formula  symmetry  case  method  remark  isotropic on-site force constant of Gd [eV/Å²]
ZB InP  -  Gd_In defect, charge-neutral  HSE06  -  10.1
C  Fd-3m  Gd on C's site, charge -1  PBEsol  from a small supercell, whose images affect the defect strongly  37.3